First-principles data

ωB97M-V/SMD//B3LYP-D4 with no outer waters run on monoanion [NiCl4(H2O)2]⁻ in water solution, octahedral, doublet finished: lowest Wiberg index of any nickel–chlorine bond = 0.39, largest WBI among the Ni–Cl bonds = 0.41, WBI(Ni–OH₂) = 0.15